Compound  Symmetry  Theory  Formation energy [eV per atom]
ZnSbF<sub>7</sub>  Imma  r2SCAN meta-GGA  -2.51